{"compound": "W2FeB2", "space_group": "P4/mbm", "measured": "a = 5.69, c = 3.162 Å (U3Si2 type, high-temperature phase)", "method": "PBE", "lattice constant a [Å]": 5.761, "lattice constant c [Å]": 3.180}
{"compound": "Zr4Ti2NbN7", "space_group": "R-3m", "system": "+1% biaxial strain in the (0001) plane, other dimensions held", "method": "PBE", "mean distance to the nearest neighbour [Å]": 2.243, "shortest distance from Nb to its first shell of neighbours [Å]": 2.236, "longest distance from Nb to its first shell of neighbours [Å]": 2.236}
{"compound": "GST-124 (GeSb2Te4)", "system": "two-dimensional crystal", "method": "PBE", "computed band gap [eV]": 0.4}
{"compound": "InAlN2", "space_group": "P3m1", "method": "r²SCAN+D4", "lowest optical phonon at the zone centre (negative if imaginary) [cm⁻¹]": 150.8}
{"compound": "HfTiO4", "space_group": "Pmn21", "system": "+2.25% biaxial strain in the (001) plane, other dimensions held", "method": "PBEsol", "mean in-plane stress, positive in tension [GPa]": 5.809}
{"compound": "Pb2SSe", "space_group": "P4mm", "method": "LDA", "bulk modulus [GPa]": 55}
{"compound": "wurtzite GaN", "space_group": "P63mc", "measured": "band gap = 3.4 eV (2H)", "method": "HSE06", "computed smallest direct gap [eV]": 2.984}
{"compound": "IrCoGeSi", "space_group": "P21", "system": "-1% uniaxial strain along [001]", "method": "PBEsol", "energy relative to the unstrained cell [meV/atom]": 0.406, "uniaxial stress, positive in tension [GPa]": -1.023}
{"compound": "BaPbAsI", "space_group": "Pmm2", "method": "HSE06", "computed smallest direct gap [eV]": 1.265}
{"compound": "orthorhombic molybdenum monoboride", "method": "vdW-DF-C09", "density of states within about 0.2 eV of the Fermi level [states/eV per atom]": 0.439, "mean Fermi velocity [10⁵ m/s]": 5.821}
{"compound": "LaAgOSe", "space_group": "P3m1", "system": "on the lattice of LaAgOTe", "method": "PBEsol", "mean distance to the nearest neighbour [Å]": 2.482, "mean distance from the Se site to its 3 nearest neighbours [Å]": 2.537}
{"compound": "Sr3Ni6P2Sb4", "space_group": "Immm", "method": "PBE", "magnetic moment [μB/atom]": 0.0}
{"compound": "In2SeS", "space_group": "R3m", "method": "WC", "computed band gap [eV]": 0.4}
{"compound": "LuAl3O6", "space_group": "R3", "system": "+2.25% biaxial strain in the (11-20) plane, other dimensions held", "method": "PBE", "electron effective mass [m_e]": 0.35}
{"compound": "HfMoN2", "space_group": "P-3m1", "system": "+1.5% uniaxial strain along [1-100]", "method": "PBEsol", "density of states within about 0.2 eV of the Fermi level [states/eV per atom]": 0.288}
{"compound": "Ga4ScAlN6", "space_group": "Cm", "system": "-3.6% uniaxial strain along [001], other dimensions held", "method": "r²SCAN+D3(BJ)-ATM", "hole mass (harmonic mean over directions) [m_e]": 0.926, "energy relative to the unstrained cell [meV/atom]": 14.49, "uniaxial stress, positive in tension [GPa]": -11.32}
{"compound": "CdI2-type hafnium(IV) sulfide", "system": "-1% uniaxial strain along [1-100]", "method": "PBE+D3(BJ)", "mean transverse strain [%]": 0.172}
{"compound": "Sc2YBAs4", "space_group": "Pmmm", "system": "at 5 GPa", "method": "r2SCAN", "density of states within about 0.2 eV of the Fermi level [states/eV per atom]": 0.272}
{"compound": "MnFe2Co", "space_group": "Cmmm", "system": "+4.5% biaxial strain in the (100) plane", "method": "MEAM (force field)", "energy relative to the unstrained cell [meV/atom]": 23.46, "mean in-plane stress, positive in tension [GPa]": 7.073}
{"compound": "TaNb2CN2", "space_group": "C2/m", "method": "MACE-MPA-0 (machine-learned potential)", "volume [Å³/atom]": 11}
{"compound": "PSN (Pb2ScNbO6)", "space_group": "P4/mmm", "method": "rSCAN", "volume [Å³/atom]": 13}
{"compound": "Co3Mn", "space_group": "Pm-3m", "system": "+1% biaxial strain in the (001) plane", "method": "MACE-MPA-0 (machine-learned potential)", "volume [Å³/atom]": 11}
{"compound": "W2O3Se3", "space_group": "Cmm2", "system": "at 4 GPa", "method": "r2SCAN", "lattice constant a [Å]": 7.397, "lattice constant b [Å]": 9.069, "lattice constant c [Å]": 5.133, "density [g/cm³]": 6.295, "mean distance to the nearest neighbour [Å]": 2.032}
{"compound": "WMoO6", "space_group": "P4/n", "system": "-1.5% uniaxial strain along [100]", "method": "vdW-DF-cx", "remark": "doubtful", "hole mass (harmonic mean over directions) [m_e]": 0.960}
{"compound": "Ba2ScTaO6", "space_group": "P4/mmm", "method": "PBEsol", "formation energy [eV/atom]": -3.3}
{"compound": "rock-salt ZrC", "space_group": "Fm-3m", "measured": "shear modulus = 178 GPa (B1, 300 K), Young's modulus = 400 GPa (ceramic, typical value), C11 = 472 GPa (cubic, single crystal, 298 K), C12 = 99 GPa (rock salt, single crystal)", "method": "PBE", "density of states within about 0.2 eV of the Fermi level [states/eV per atom]": 0.153, "mean Fermi velocity [10⁵ m/s]": 5.657, "shear modulus (Hill average) [GPa]": 166.1, "Young's modulus (Hill average) [GPa]": 401.5, "elastic constant C11 [GPa]": 471.1, "elastic constant C12 [GPa]": 109.1}
{"compound": "BiNbTe4", "space_group": "Imma", "method": "r2SCAN", "volume [Å³/atom]": 35}
{"compound": "molybdenum(VI) sulfide (MoS3)", "system": "two-dimensional crystal, +0.5% biaxial strain in its plane", "method": "PBEsol", "ionization potential [eV]": 6.1}
{"compound": "Hf5CuSn3", "space_group": "P63/mcm", "method": "PBE", "density of states within about 0.4 eV of the Fermi level [states/eV per atom]": 0.702}
{"compound": "InAuSb2", "space_group": "P3m1", "system": "on the lattice of InGaSb2", "method": "RPBE", "density of states within about 0.2 eV of the Fermi level [states/eV per atom]": 0.806, "mean Fermi velocity [10⁵ m/s]": 4.465}
{"compound": "W2Fe4ZnSn", "space_group": "R-3m", "system": "spins ferromagnetic", "method": "r2SCAN", "magnetic moment [μB/atom]": 0.8}
{"compound": "Cu2ScAlO4", "space_group": "C2/m", "method": "PBEsol", "formation energy [eV/atom]": -2.2}